Crystal	Case	Method	Remark	min. d(P–Cu), adsorbate P to surface Cu [Å]
PCl3(ads) on clean Cu(111)	undissociated, 1.14 molecules/nm²	rev-vdW-DF2	at best metastable, as a reacted form is lower in r2SCAN+rVV10	2.23